Computed values

[DFT-PBEsol] CoNiSi2 in P4/mmm, cell parameters taken from CoPdSi2: magnetic moment = 0.1 μB/atom